Simulation summary

r2SCAN with HSE06 band edges predicts that Ge (001) with a MoB overlayer (remark: this method failed its lab check) has a φBn of 0.66 eV and a φBp of -0.01 eV. r2SCAN meta-GGA predicts that 6H-SiC (0001̄) with a CuSe₂ overlayer has a specific interface energy γi of 1.07 J/m². r2SCAN+rVV10 predicts that Fd-3m LuRh2(111) on Fd-3m TiW(111) [bcc (111)] has a work of separation (WoS) of 5.41 J/m², a smallest cross-interface atomic separation of 2.34 Å and a Φ(LuRh₂) − Φ(TiW) of 1.91 eV. r2SCAN+rVV10 predicts that Fm-3m TbAs(100) on R-3m Bi2Se3(0001) has a smallest cross-interface atomic separation of 3.10 Å and an interface dipole barrier of -0.72 eV. r2SCAN meta-GGA gives largely disordered NbTl on an a-ZrO₂ substrate, interfacial oxygen 2 nm⁻² (remark: a learned potential made the glass) a vacuum work function of the separated metal slab of 4.270 eV and an unrelaxed work of separation of 2.338 J/m². r2SCAN meta-GGA gives Ca₃W on an a-Al₂O₃ substrate (remark: a learned potential made the glass; this method failed a lab check: effective work function on HfO₂) an effective work function of 3.262 eV. r2SCAN+rVV10 gives the hexagonal SrAg₅ (101̄0)/tetragonal ZnSnAs₂ (101) interface a smallest cross-interface atomic separation of 2.61 Å and an interface dipole barrier of -1.49 eV. r2SCAN with HSE06 band edges gives O-terminated diamond (001) with a GdSi overlayer (remark: this method failed its lab check; 4f levels left out) a φBn of 2.94 eV and a φBp of 2.36 eV. r2SCAN with HSE06 band edges gives NiGe on CdS(000-1) (remark: this method failed a lab check: a barrier's change between two contacts on one III–V crystal; this method failed a lab check: a barrier's change between two nitrides or other such compounds on Si or Ge) a φBn of 0.24 eV and a φBp of 1.92 eV. r2SCAN+rVV10 gives the cubic TiC (100)/orthorhombic PbZrO₃ (001) interface a smallest cross-interface atomic separation of 2.06 Å and an interface dipole barrier of 1.03 eV. HSE06 hybrid DFT predicts that cubic SiGe (110)/cubic CuCl (110) (remark: this method missed its lab check) has a VBM of SiGe relative to CuCl of 1.01 eV and a CBM of SiGe relative to CuCl of -0.32 eV. r2SCAN+rVV10 predicts that the cubic HoAs (100)/rhombohedral Al₄C₃ (0001) interface (remark: this method failed a lab check: work of separation) has a work of separation (WoS) of 0.82 J/m².